Simulation summary

Calculations on boron replacing silicon paired with magnesium replacing silicon in 4H-SiC (4H polytype, charge -2, spin 1/2, on the quasi-cubic site of Si and the quasi-cubic site of Si, about C1 symmetry, nucleus: Si with 4 C at 1.87 to 1.90 Å, 1.87 Å from the atom with the most spin) with r²SCAN on HSE06 geometries (remark: the isotropic part lacks core polarization) yield a ²⁹Si Fermi contact term of 30.6 MHz and an anisotropic HF interaction constant b for ²⁹Si (defined by A∥ = a + 2b) of 0.73 MHz.